Calculated properties

compound & space group & theory & computed least direct gap [eV] \\
\hline
Cu2NiF6 & C2/c & HSE06 & 4.38 \\